Simulation summary

r²SCAN run on orthorhombic Ti₄TaN₃ in Cmcm finished: cell volume per atom = 12 Å³/atom
HSE run on MnGe2O6 in P42/mnm finished: E_f = -1.7 eV per atom
Boltzmann equation in PET-MAD, on a structure that the potential relaxed and DFT didn't run on tetragonal HgIn₂Te₄ in P4̄2c, temperature: 300 finished: κ_C/(κ_P + κ_C) at 300 K (phonon BTE, ML potential) = 3.71 %, Γ_4ph/Γ_total of heat-carrying modes (300 K, BTE, ML potential) = 15.4 %, phonon MFP at 50% of cumulative κ_L at 300 K from the Boltzmann transport equation with an MLIP = 68.8 nm, κ_L along a at 300 K (MLIP, BTE) = 1.82 W m⁻¹ K⁻¹, bb component of the lattice thermal conductivity tensor at 300 K (BTE with MLIP force constants) = 1.82 W m⁻¹ K⁻¹, κ_L along c at 300 K (MLIP-BTE) = 1.78 W m⁻¹ K⁻¹
r²SCAN run on Ga2Sn2GeO3N4 in P63/mmc finished: net magnetic moment μ = 0.0 Bohr magnetons per atom
r²SCAN+rVV10 run on rhombohedral K₂Sn₂O₃ in R32 finished: shear modulus G = 23 GPa, Young's modulus (Y) = 57 GPa
r²SCAN run on GdBiFe2O6 in Pmn21, (110) surface finished: specific surface energy = 0.9 J m⁻²
r²SCAN run on γ-magnesium orthogermanate, temperature: 300 finished: κ_ph ∥ c (300 K, BTE, r2SCAN) = 34.17 W m⁻¹ K⁻¹, increase in κ_L from natural abundance to isotopically pure at 300 K in r2SCAN = 4.6 %
r²SCAN run on orthorhombic SmMoO₃ in Pnma (remark: 4f moments left out) finished: net magnetic moment μ = 0.0 Bohr magnetons per atom